With DD-RSH-CAM, we obtain for F incorporated on the Te sublattice in rhombohedral bismuth telluride in R-3m (Wyckoff 3a site, 6-fold coordinated by Bi, mean neighbour distance 3.27 Å) (remark: spin-orbit coupling matters here, and is left out; a charge may not be stable; this method missed its lab check) an ε(+/−) − Ev of 0.60 eV and an Ec − ε(+/−) of 0.09 eV. With HSEsol, we obtain for Co on Mg's site in MgO in Fm-3m (in its lowest form at each charge) (remark: the spin is unsure; not checked against measurements) an ε(+/0) − Ev of 1.96 eV, a d(ET − EV)/dp, +1/0 level of 27 meV/GPa and a pressure coefficient of EC − ε(+1/0) of 36 meV/GPa. Calculations on Fe on Hf's site in monoclinic HfO2 in P21/c (net spin 4 μB at charge 0 and 5 μB at charge -1) with DD-r2SCAN (remark: the spin is unsure) yield an ε(0/−) − Ev of 0.93 eV and an Ec − ε(0/−) of 5.65 eV. Calculations on a substitutional Ir dopant in cubic diamond (carbon) (ground-state structure at each charge state q) with r²SCAN yield an ε(+/0) − Ev of 2.69 eV, a d(ET − EV)/dp, +1/0 level of 4 meV/GPa and a pressure coefficient of EC − ε(+1/0) of 2 meV/GPa. With DD-RSH-CAM, we obtain for interstitial P in ZnTe in F-43m (remark: a lower state may be missing; spin-orbit coupling matters here, and is left out; this method missed its lab check) an ε(+/−) − Ev of 1.16 eV and an Ec − ε(+/−) of 1.64 eV. Calculations on a N interstitial in alpha-quartz silica (spin state with total moment 0 μB for defect charge +1 and 1 μB for defect charge 0) with r²SCAN (remark: this method missed its lab check) yield an ε(+/0) − Ev of 1.44 eV and an Ec − ε(+/0) of 5.16 eV. Calculations on free-standing 2H-WSe2 monolayer containing Sn_W beside V_Se with rev-vdW-DF2 (remark: such values missed their lab check) yield an ε(−/2−) − Ev of 1.67 eV, an Ec − ε(−/2−) of -0.07 eV and a (-1/-2) charge transition level relative to the vacuum level of -3.65 eV. With r2SCAN with HSE06 band edges, we obtain for Cd incorporated on the Si sublattice in GeSi3 in P-4m2 (at the 2g position of the ordered alloy, a site surrounded by 2 Si and 2 Ge atoms at 2.38 Å on average) (remark: a charge may not be stable; this method missed its lab check) an ε(−/2−) − Ev of 0.82 eV and an Ec − ε(−/2−) of 0.10 eV. With DD-r2SCAN, we obtain for Pt incorporated on the Si sublattice in 4H-silicon carbide in P6_3mc (ground-state structure at each charge state q) (remark: the spin is unsure; not checked against measurements) an ε(+/0) − Ev of 1.33 eV, a d(ET − EV)/dp, +1/0 level of 5 meV/GPa and a pressure coefficient of EC − ε(+1/0) of -2 meV/GPa. Calculations on Ga on P's site in zinc-blende InP in F-43m (net spin 3 μB at charge +1 and 2 μB at charge 0) with HISS (remark: the same atoms are lower as another defect; the spin is unsure; this method missed its lab check) yield an ε(+/0) − Ev of 0.63 eV and an Ec − ε(+/0) of 1.10 eV. Calculations on Nb incorporated on the Si sublattice in β-silicon nitride (ground-state structure at each charge state q) with r²SCAN (remark: not checked against measurements) yield an ε(0/−) − Ev of 3.34 eV, a d(ET − EV)/dp, 0/-1 level of 9 meV/GPa and a pressure coefficient of EC − ε(0/-1) of 6 meV/GPa. With G0W0 from r2SCAN + r2SCAN relaxation energies, we obtain for C incorporated on the Hf sublattice in HfZrO4 (HZO) in P-1 (alloy with an ordered atomic arrangement) (remark: a charge may not be stable; the host's gap may be too narrow; not converged with the cell's size; not checked against measurements) an ε(−/2−) − Ev of 4.85 eV. Calculations on a vacancy of O in bixbyite In2O3 in Ia-3 (net spin 0 μB at charge +2 and 1 μB at charge +1) with r²SCAN (remark: one charge would lose its carrier to a band; this method missed its lab check) yield an ε(2+/+) − Ev of 1.69 eV and an Ec − ε(2+/+) of -0.02 eV. Calculations on a B interstitial in ZnSe (zinc selenide) with HSE (remark: a lower state may be missing; the host's gap may be too narrow; this method missed its lab check) yield an ε(3+/+) − Ev of 0.84 eV and an Ec − ε(3+/+) of 1.58 eV. With dielectric-dependent range-separated hybrid r2SCAN, we obtain for C interstitial inside the layer of free-standing monolayer 2H-MoS2 (remark: the same atoms are lower as another defect; a charge is only barely stable; such values missed their lab check) an ε(2+/+) − Ev of 0.64 eV, an Ec − ε(2+/+) of 2.11 eV, a (+2/+1) charge transition level relative to the vacuum level of -6.01 eV, an ε(+/0) − Ev of 0.73 eV, an Ec − ε(+/0) of 2.02 eV and a (+1/0) charge transition level relative to the vacuum level of -5.93 eV. Calculations on Ni incorporated on the Zr sublattice in t-zirconia with r2SCAN with HSE06 band edges (remark: less sure for a partly filled d or f shell; a charge may not be stable; the host's gap may be too narrow; this method missed its lab check) yield an ε(5+/4+) − Ev of 0.93 eV and an Ec − ε(5+/4+) of 4.78 eV.